Simulation summary

* Y_Mo in free-standing monolayer 2H-MoS2: DFT-HSE06 (remark: such values missed their lab check) (+/0) CTL above the VBM -0.03 eV, (+/0) CTL below the CBM 2.25 eV, ε(+1/0) vs. vacuum -6.41 eV, (0/-) CTL above the VBM 1.01 eV, (0/-) CTL below the CBM 1.21 eV, ε(0/-1) vs. vacuum -5.36 eV
* a 4-atom In cluster on graphene, lowest form found, unreacted with the surface: DFT-PBEsol (remark: the same calculation in r2SCAN+rVV10 missed its lab check) E_b/n relative to isolated adatoms (positive = attractive) 0.52 eV, E_(N−1) + E_1 − E_N (adsorbed clusters and isolated adatom) 1.27 eV, binding energy per atom relative to free atoms (positive = bound) 1.47 eV, fragmentation energy into adsorbed clusters of 2 and 2 atoms 1.66 eV
* aqueous complexation reaction [Ir(H2O)6]³⁺ + Cl⁻ = [IrCl(H2O)5]²⁺ + H2O: ωB97M-V/SMD//B3LYP-D4 with no outer waters (remark: this method missed its lab check; the method's mean absolute error on like measurements is 8.1 log units; a structure keeps a stray imaginary mode) log10 K_assoc at T = 25 °C 16.1, standard free energy of reaction (ΔG°_r, 25 °C) -92.1 kJ mol⁻¹
* the gas-phase dissociation Ge(GeH3)Cl3⁻ → GeCl3 + GeH3⁻: ωB97M-V//ωB97X-D3(BJ) (remark: not checked against measurements) E_diss at 0 K 2.66 eV
* gas-phase dissociation BHF2⁺ (much stretched) → BHF + F⁺: ωB97M-V//ωB97X-D3(BJ) (remark: not checked against measurements; DFT may falsely share the charge between the ion's pieces) E_diss at 0 K 11.94 eV
* pristine α-Al2O3(0001), ligand transfer O* + SiF4 → O-SiF3* + F*, which hands F to a top Al atom (originally bonded to 3 O), periodic surface cell, 1.37 nm² in area: HSE06-D3(BJ)//r2SCAN+rVV10 (remark: not checked against measurements; the saddle may be that of another motion) activation barrier relative to the adsorbed state 0.43 eV, E_TS relative to the separated reactants -1.77 eV, backward reaction barrier 1.41 eV
* beta-SiC, titanium interstitial: DFT-HSE06 (remark: a lower state may be missing; less sure for a partly filled d or f shell; this method missed its lab check) (4+/3+) CTL above the VBM 0.80 eV, (4+/3+) CTL below the CBM 1.42 eV, (3+/2+) CTL above the VBM 1.20 eV, (3+/2+) CTL below the CBM 1.02 eV, (2+/+) CTL above the VBM 1.66 eV, (2+/+) CTL below the CBM 0.56 eV
* a-In–Ga–Zn–O with cation ratio In:Ga:Zn = 3:2:1, O atom (of a hydroxyl; neighbours Zn at 2.05 Å (which has 5 O), In at 2.16 Å (6 O), In at 2.63 Å (6 O); H at 0.975 Å; 0.97 Å from the defect) at interstitial H (charge +1; as a hydroxyl; nearest metals Zn at 2.4 Å, Ga at 2.5 Å, In at 2.6 Å, In at 2.9 Å and Ga at 3.0 Å): HSE06 ΔSCF on r2SCAN geometries (remark: a learned potential made the glass; without the cell's charged background, about 0.2 eV higher per unit of positive charge) O 1s chemical shift in binding energy, referenced to the average of all O sites in the defect-free film 1.16 eV
* bare (101)-oriented anatase TiO2 substrate, ordered monolayer of the carboxylic acid C7H6O2 (R-COOH → RCOO* + H*, R = phenyl, H* on a surface anion), 2-molecule cell, 3.45 molecules/nm²: BEEF-vdW on rev-vdW-DF2 geometries (remark: this kind of calculation missed its lab check; such changes were mostly too negative) vacuum level shift ΔE_vac on coating, excluding band bending -1.46 eV
* dried amorphous SiO2, with strained, exposed Si and 1.4 free OH per nm², Hf atom (bonded to 4 Cl, and to O of the surface) of intact adsorbed HfCl4, coverage 0.69 per nm²: r2SCAN on r2SCAN+rVV10 geometries (remark: one small patch, and a learned potential made the glass; the surface is metastable, as it has a lower form; at best metastable, as a reacted form is lower) ground-state partial charge on Hf from Bader analysis 2.40 e, Hf Bader charge (core-hole state, incl. hole charge) 2.40 e, adsorbate Bader electron gain in the core-hole state (overstates charge transfer) 0.12
* aqueous-phase acidic hydrolysis of the silicon–nitrogen bond by H3O⁺ in silicon nitride modeled as the Si(NH2)3-N(SiH3)2 cluster, with 3 extra explicit water molecules and 1 M etchant, via an associative route: LC-ωPBE-D3(BJ)/SMD//B3LYP-D4 (remark: this method missed its lab check; probably overstates the barrier, as another protonated group would leave first; ωB97M-V's Si-N barriers are far below those from measured etch rates) ΔG‡(25 °C, largest rise from reactants or any earlier minimum) 74.6 kJ mol⁻¹, log10 of the per-bond transition state theory rate in s⁻¹ at 25 °C in 1 M etchant -0.3
* m-ZrO2(-111) hydroxylated with 4.5 bridging OH nm⁻², reaction O-H* + MoO2Cl2 → O-MoO2Cl* + HCl at a full inhibitor layer of trimethoxy(propyl)silane (bound by Si(nPr)(OMe)3 + H* → SiC5H13O2* + CH4O; 2.3 per nm²), less one molecule per cell,, 1.33 nm² slab cell, gas phase at 10 Pa: transition-state theory on r2SCAN+rVV10 (remark: not checked against measurements; an unconfirmed saddle; with estimated vibrations) lg(r_net / s⁻¹) per site, competing pathways excluded, T = 250 °C 4.2, lg(r_net / s⁻¹) per site, competing pathways excluded, T = 400 °C 4.2, lg(r_net / s⁻¹) per site, competing pathways excluded, T = 550 °C 4.1
* the reaction SiClF* → SiF* + Cl* on Co/Si-terminated CoSi(100): rev-vdW-DF2 (remark: this method missed its lab check; the saddle has no imaginary mode on a rigid slab) forward activation barrier from the adsorbed reactant 0.36 eV
* gas-phase dissociative ionization e⁻ + AlH2(vinyl) → AlH(vinyl)⁺ + H + 2 e⁻: ωB97M-V//ωB97X-D3(BJ) (remark: not checked against measurements) E_th (thermochemical, 0 K) 10.19 eV
* β-Si3N4(0001) with 6.0 NH2 and 6.0 NH per nm², etch step (*N)2(*NH)Si(SH) + HF(g) → (*N)2(*NH)SiF + H2S(g) (HF replacing SH), 1.50 nm² cell: HSE06-D3(BJ)//r2SCAN+rVV10 with a ωB97M-V cluster correction (remark: r2SCAN+rVV10 missed its lab check on barriers) activation barrier relative to the adsorbed reactants 1.87 eV, E_TS (relative to separated reactants) 1.47 eV, backward activation energy E_a,b (adsorbed products as reference) 2.62 eV
* dangling bond on an N atom bonded to two Al and one Ga, near SiO2/polar-Al0.25Ga0.75N interfaces, 0.8 Å into the Al0.25Ga0.75N from interface 2, the N face, (000-1), of Al0.25Ga0.75N against SiO2, total charge 0, reaction: N• + H2 → N-H + H: RPBE (remark: one path at one site in one model; not checked against measurements) initial-state energy relative to the isolated neutral dangling bond and gas-phase H2 1.09 eV, TS energy referenced to the separated reactants, neutral dangling bond and gas-phase H2 1.09 eV, final-state energy, E_FS, with the bare neutral dangling bond and H2 in the gas phase as the energy zero 0.69 eV, E(separated products) − E(separated reactants) 0.07 eV